First-principles data

Crystal  Symmetry  Case  Functional  Remark  Substitution energy [eV]
Ag1 Cu4 U1  F-43m  substitutional Hf impurity at the U site, sublattice concentration 1/4  PBEsol  not the ground state  -2.0
In1 Se3 Y4  I4/mmm  substitutional S impurity at the Se site (site 2 of 2), sublattice concentration 1/15  r2SCAN+SOC  doubtful: it includes the strain energy of another functional's geometry  -0.3
Br1 Te2 Tl5  I4/mcm  substitutional S impurity at the Br site, sublattice concentration 1/4  HSE06  doubtful: it includes the strain energy of another functional's geometry  1.7
M-yttrium niobate  -  substitutional Re impurity at the Y site, sublattice concentration 1/8  HSE06  -  10.1
Ag7 Al3  Pm  substitutional Cd impurity at the Ag site (site 3 of 7), sublattice concentration 1/28  LDA  doubtful: it includes the strain energy of another functional's geometry  0.0
Ga1 In5 N6  P2  substitutional Sn impurity at the In site (site 2 of 3), sublattice concentration 1/10  vdW-DF  doubtful: it includes the strain energy of another functional's geometry  0.6
Ge2 Pt2 Zn3  P6_3/mmc  substitutional Al impurity at the Zn site (9-fold site), sublattice concentration 1/18  r²SCAN  -  -0.6
WMoSeTe3  P3m1  Fe substituting for Mo (site 1 of 2), 1 in 6  r²SCAN  doubtful: it includes the strain energy of another functional's geometry  2.0
MoAl5  C2/c  Y substituting for Mo, 1 in 6  PBEsol  -  1.2
Ga1 Ni1 Pt2  P4/mmm  substitutional Pd impurity at the Pt site, sublattice concentration 1/16  LDA  doubtful: it includes the strain energy of another functional's geometry  0.2
rock-salt TiC  Fm-3m  Ru substituting for Ti, 1 in 16  PET-OMat-S (machine-learned potential)  -  3.0
As4 Ga3 In3 Sb2  Pmm2  substitutional Si impurity at the Sb site (next to 4 In), sublattice concentration 1/4  HSE06  -  1.1